Computed values

[r²SCAN + SOC] beta-HfNI: valence-band spin splitting = 0.00 meV, linear spin-splitting coefficient for holes = 0.00 eV Å, energy separation of the spin-split conduction bands = 0.00 meV, conduction-band spin-splitting coefficient α = 0.00 eV Å
[r²SCAN + SOC] C16H9ClF3N3O2 (space group #7): valence-band spin splitting = 0.00 meV, energy separation of the spin-split conduction bands = 0.00 meV
[r²SCAN + SOC] Pb2CdI6 (space group #162): valence-band spin splitting = 0.00 meV, linear spin-splitting coefficient for holes = 0.00 eV Å, energy separation of the spin-split conduction bands = 0.00 meV, conduction-band spin-splitting coefficient α = 0.00 eV Å
[r²SCAN + SOC] C10H10F2N6O6 (space group #14): valence-band spin splitting = 0.00 meV, linear spin-splitting coefficient for holes = 0.00 eV Å, energy separation of the spin-split conduction bands = 0.00 meV, conduction-band spin-splitting coefficient α = 0.00 eV Å
[r²SCAN + SOC] PbSeCl (space group #12): valence-band spin splitting = 0.00 meV, linear spin-splitting coefficient for holes = 0.00 eV Å, energy separation of the spin-split conduction bands = 0.00 meV, conduction-band spin-splitting coefficient α = 0.00 eV Å
[r²SCAN + SOC] K3Na2InBr6 (space group #12): valence-band spin splitting = 0.00 meV, linear spin-splitting coefficient for holes = 0.00 eV Å, energy separation of the spin-split conduction bands = 0.00 meV, conduction-band spin-splitting coefficient α = 0.00 eV Å
[r²SCAN + SOC] Sr4MgRe2O12 (space group #166): valence-band spin splitting = 0.00 meV, linear spin-splitting coefficient for holes = 0.00 eV Å, energy separation of the spin-split conduction bands = 0.00 meV, conduction-band spin-splitting coefficient α = 0.00 eV Å
[r²SCAN + SOC] Cs2K3CuAs2 (space group #194): valence-band spin splitting = 0.00 meV, linear spin-splitting coefficient for holes = 0.00 eV Å, energy separation of the spin-split conduction bands = 0.00 meV, conduction-band spin-splitting coefficient α = 0.00 eV Å
[r²SCAN + SOC] C8H12Cl4N4S2Zn (space group P-1): valence-band spin splitting = 0.00 meV, linear spin-splitting coefficient for holes = 0.00 eV Å, energy separation of the spin-split conduction bands = 0.00 meV, conduction-band spin-splitting coefficient α = 0.00 eV Å
[r²SCAN + SOC] CeZrSe4 (space group #12): valence-band spin splitting = 0.00 meV, linear spin-splitting coefficient for holes = 0.00 eV Å, energy separation of the spin-split conduction bands = 0.00 meV, conduction-band spin-splitting coefficient α = 0.00 eV Å
[r²SCAN + SOC] Ba4BiSbO (space group #107): valence-band spin splitting = 0.00 meV, energy separation of the spin-split conduction bands = 0.00 meV
[r²SCAN + SOC] C11H9N5O6 (space group #2): valence-band spin splitting = 0.00 meV, linear spin-splitting coefficient for holes = 0.00 eV Å, energy separation of the spin-split conduction bands = 0.00 meV, conduction-band spin-splitting coefficient α = 0.00 eV Å
[r²SCAN + SOC] Fr2ScInF6 (space group #225): valence-band spin splitting = 0.00 meV, linear spin-splitting coefficient for holes = 0.00 eV Å, energy separation of the spin-split conduction bands = 0.00 meV, conduction-band spin-splitting coefficient α = 0.00 eV Å
[r²SCAN + SOC] Na2CeTeO6 (space group #148): valence-band spin splitting = 0.00 meV, linear spin-splitting coefficient for holes = 0.00 eV Å, energy separation of the spin-split conduction bands = 0.00 meV, conduction-band spin-splitting coefficient α = 0.00 eV Å
[r²SCAN + SOC] YF3 (space group #185): valence-band spin splitting = 0.00 meV, energy separation of the spin-split conduction bands = 39 meV, conduction-band spin-splitting coefficient α = 0.05 eV Å
[r²SCAN + SOC] C14H6N4O7 (space group #4): valence-band spin splitting = 0.00 meV, energy separation of the spin-split conduction bands = 0.00 meV
[r²SCAN + SOC] CsPbBr2Cl (space group #63): valence-band spin splitting = 0.00 meV, linear spin-splitting coefficient for holes = 0.00 eV Å, energy separation of the spin-split conduction bands = 0.00 meV, conduction-band spin-splitting coefficient α = 0.00 eV Å
[r²SCAN + SOC] Ta4Co5Sb5 (space group #82): valence-band spin splitting = 11 meV, linear spin-splitting coefficient for holes = 0.15 eV Å, energy separation of the spin-split conduction bands = 22 meV, conduction-band spin-splitting coefficient α = 0.20 eV Å
[r²SCAN + SOC] SrSnS2 (space group #26): valence-band spin splitting = 12 meV, linear spin-splitting coefficient for holes = 0.34 eV Å, energy separation of the spin-split conduction bands = 31 meV, conduction-band spin-splitting coefficient α = 0.99 eV Å
[r²SCAN + SOC] Fr2YAgF6 (space group #225): valence-band spin splitting = 0.00 meV, linear spin-splitting coefficient for holes = 0.00 eV Å, energy separation of the spin-split conduction bands = 0.00 meV, conduction-band spin-splitting coefficient α = 0.00 eV Å
[r²SCAN + SOC] Sr2PtBr8 (space group #12): valence-band spin splitting = 0.00 meV, linear spin-splitting coefficient for holes = 0.00 eV Å, energy separation of the spin-split conduction bands = 0.00 meV, conduction-band spin-splitting coefficient α = 0.00 eV Å
[r²SCAN + SOC] AgPH2Se2 (space group #12): valence-band spin splitting = 0.00 meV, linear spin-splitting coefficient for holes = 0.00 eV Å, energy separation of the spin-split conduction bands = 0.00 meV, conduction-band spin-splitting coefficient α = 0.00 eV Å
[r²SCAN + SOC] Li3YBr4Cl2 (space group #5): valence-band spin splitting = 0.00 meV, energy separation of the spin-split conduction bands = 0.00 meV
[r²SCAN + SOC] Re2Sb4O13 (space group P-1): valence-band spin splitting = 0.00 meV, linear spin-splitting coefficient for holes = 0.00 eV Å, energy separation of the spin-split conduction bands = 0.00 meV, conduction-band spin-splitting coefficient α = 0.00 eV Å
[r²SCAN + SOC] Li2ThS3 (space group #12): valence-band spin splitting = 0.00 meV, linear spin-splitting coefficient for holes = 0.00 eV Å, energy separation of the spin-split conduction bands = 0.00 meV, conduction-band spin-splitting coefficient α = 0.00 eV Å
[r²SCAN + SOC] Al2O3 (space group #12): valence-band spin splitting = 0.00 meV, linear spin-splitting coefficient for holes = 0.00 eV Å, energy separation of the spin-split conduction bands = 0.00 meV, conduction-band spin-splitting coefficient α = 0.00 eV Å
[r²SCAN + SOC] PaGeO4F (space group #12): valence-band spin splitting = 0.00 meV, linear spin-splitting coefficient for holes = 0.00 eV Å, energy separation of the spin-split conduction bands = 0.00 meV, conduction-band spin-splitting coefficient α = 0.00 eV Å
[r²SCAN + SOC] C15H12Br2O (space group #9): valence-band spin splitting = 11 meV, linear spin-splitting coefficient for holes = 0.11 eV Å, energy separation of the spin-split conduction bands = 1 meV
[r²SCAN + SOC] Mg3Cd(CO3)4 (space group #155): valence-band spin splitting = 3 meV, energy separation of the spin-split conduction bands = 0.00 meV
[r²SCAN + SOC] HgZrSe2 (space group R-3m): valence-band spin splitting = 0.00 meV, linear spin-splitting coefficient for holes = 0.00 eV Å, energy separation of the spin-split conduction bands = 0.00 meV, conduction-band spin-splitting coefficient α = 0.00 eV Å
[r²SCAN + SOC] InGaBr4 (space group #13): valence-band spin splitting = 0.00 meV, linear spin-splitting coefficient for holes = 0.00 eV Å, energy separation of the spin-split conduction bands = 0.00 meV, conduction-band spin-splitting coefficient α = 0.00 eV Å
[r²SCAN + SOC] Ag3TeSe3Cl (space group #160): valence-band spin splitting = 0.00 meV, linear spin-splitting coefficient for holes = 0.06 eV Å, energy separation of the spin-split conduction bands = 50 meV, conduction-band spin-splitting coefficient α = 0.77 eV Å